Compound & Space group & Functional & E$_{form}$ [eV/atom] & observed \\
\hline
NiAlCu$_{2}$ & #119 & vdW-DF & -0.3 & - \\
Sn2Bi2S5 & Cm & PBEsol & -0.4 & - \\
Ni2In-type dimagnesium silicide & - & PET-MAD-S 1.6 (machine-learned potential) & 0.2 & Mg2Si (cubic, Fm-3m): formation enthalpy -63.59 kJ/mol \\
RbZnAs & P63/mmc & PET-OMat-S (machine-learned potential) & -0.4 & - \\